Computed values

compound; symmetry; functional; result
NaZnCdInS4; Cm; PBEsol; "mean distance from Cd to its 4 nearest neighbours 2.544 Å; mean distance from Zn to its 4 nearest neighbours 2.374 Å"
CdCaCu4Si2Te8; Amm2, #38; HSE06; mean distance from Cd to its 4 nearest neighbours 2.894 Å